Computed values

Within PBEsol, GeZrO4 [R-3m] is found to have a formation energy of -2.31 eV atom⁻¹. rhombohedral lithium niobate [R3c] was studied in r²SCAN (remark: doubtful: it includes the strain energy of another functional's geometry), where its formation energy equals -2.72 eV atom⁻¹. Experimentally, LiNbO3 (R3c) has a formation enthalpy of -1365.2 kJ/mol, or -2.8299 eV/atom (hexagonal, 298 K). Within PET-OMAD-S (machine-learned potential), Ga7AlP3As5 [Cm] is found to have a formation energy of -0.35 eV atom⁻¹. Within PBE+U, Er4Eu2Al2Si7 [C2/m] is found to have a formation energy of -0.56 eV atom⁻¹. SrCaRu2O6 [Amm2] was studied in TPSS (remark: doubtful: it includes the strain energy of another functional's geometry), where its formation energy equals -1.81 eV atom⁻¹. Within PET-OMat-S (machine-learned potential), AuAgAl4 [Cccm] is found to have a formation energy of -0.09 eV atom⁻¹. Pb3HfZr2O9 [Cmmm] was studied in WC, where its formation energy equals -2.60 eV atom⁻¹. NbPtSe4 [P2/m] was studied in MACE-MPA-0 (machine-learned potential) (remark: doubtful: it includes the strain energy of another functional's geometry), where its formation energy equals -0.49 eV atom⁻¹. Sn3Pb3C4Ge2 [P3m1] was studied in PET-MAD-S 1.6 (machine-learned potential) (remark: doubtful: it includes the strain energy of another functional's geometry), where its formation energy equals 0.96 eV atom⁻¹. CrNbCN [R3m] was studied in PBE (remark: doubtful: it includes the strain energy of another functional's geometry), where its formation energy equals -0.54 eV atom⁻¹. Ba3Ti2SnO9 [Cm] was studied in revPBE (remark: doubtful: it includes the strain energy of another functional's geometry), where its formation energy equals -2.58 eV atom⁻¹. Sr2ZrTiO6 [I4/m] was studied in optB86b-vdW (remark: doubtful: it includes the strain energy of another functional's geometry), where its formation energy equals -3.48 eV atom⁻¹. MnSO3F [P2_1/c] was studied in PBE+U, where its formation energy equals -1.96 eV atom⁻¹. Within PET-OMat-S (machine-learned potential), BaSnS2 [R-3m] is found to have a formation energy of -1.20 eV atom⁻¹. Within LDA, SbB5N6 [P-6m2] (remark: doubtful: it includes the strain energy of another functional's geometry) is found to have a formation energy of 0.38 eV atom⁻¹. SrGeCO [P3m1] was studied in r2SCAN+rVV10, where its formation energy equals 0.12 eV atom⁻¹. Ag6TiV2F18 [P1] was studied in PBE+U, where its formation energy equals -2.41 eV atom⁻¹. Sb2Te [P4/nmm] was studied in PBE+D3, where its formation energy equals 0.20 eV atom⁻¹. Within MS2, Hg4SSe3 [P3m1] (remark: doubtful: it includes the strain energy of another functional's geometry) is found to have a formation energy of -0.19 eV atom⁻¹. Ga3NPAs [P3m1] was studied in r²SCAN, where its formation energy equals -0.28 eV atom⁻¹. LaTiGe [P4/nmm] was studied in PBEsol, where its formation energy equals -0.65 eV atom⁻¹. Within PET-OMat-S (machine-learned potential), C2GeSi5 [Cmm2] is found to have a formation energy of 0.29 eV atom⁻¹. Within vdW-DF2, Li2CdZnF6 [R3] is found to have a formation energy of -3.02 eV atom⁻¹. Within PET-OMat-S (machine-learned potential), TaRuCoIn [P4mm] is found to have a formation energy of -0.21 eV atom⁻¹.